DFT results

Ca4AuCu (I422) | LDA | DOS within ~0.2 eV of E$_{F}$ 0.751 states/eV per atom
Hf3SnO8 (P-43m) | HSE06 | calculated band gap 5.88 eV
AlInPAs (Pmm2), (010) in-plane biaxial strain of -2.4% | HSE06 | calculated lowest direct bandgap 1.783 eV
Pt$_{2}$RbSe$_{3}$ (R$\bar{3}$m) | r²SCAN (remark: without LO-TO splitting) | highest Γ-point phonon frequency 225 cm^-1